Calculated properties

formula, space group, method, ΔE_f [eV per atom]
Sc₂Mg₃Ru, P4/mmm, r2SCAN, -0.29
YNiAuIn, F-43m, r2SCAN, -0.50
Ni(OH)Cl, R3m, r2SCAN+U+rVV10, -1.11
Pd₁₂Au₆Sb, R-3, r2SCAN, -0.17
CrFe2, P-3m1, r2SCAN, 0.19
Sc3PdSi3, C2/m, r2SCAN, -0.93
K₃LiMn₂Br₉, P-3m1, r2SCAN+U+rVV10, -1.50
Cr3Nb5Se20, Pm, r2SCAN+rVV10, -0.79
Ca3Mg3In8, Immm, r2SCAN, -0.39
BiSb₃O₉, P2₁/m, r2SCAN, -1.46
Sc₄ZnGa₃, R-3m, r2SCAN, -0.60
CaAu₂Sn₂, C2/m, r2SCAN, -0.50
Rb2SrNpTe4, P2/m, r2SCAN+rVV10, -1.44
CsTlGeOSe₂, C2/m, r2SCAN+rVV10, -1.09
NbOsTe4, Pmn21, r2SCAN+rVV10, -0.33
Sc₂FeZn₃, R-3m, r2SCAN, -0.28
Sc₃Pd₄Ga₂, C2/m, r2SCAN, -0.81
Fe₃Co₄, R3m, r2SCAN, -0.12
FeZn₃, Pm-3m, r2SCAN, -0.02
Zr4AlPN2, P-6m2, r2SCAN, -1.41
SrGa3Ge, I4mm, r2SCAN, -0.41
NiGaCm₃S₇, P6₃, r2SCAN, -1.69
Na₂CeCu₂Se₄, C2/m, r2SCAN, -1.19
Ni₂Mn₃O₈, C2/m, r2SCAN+U, -1.67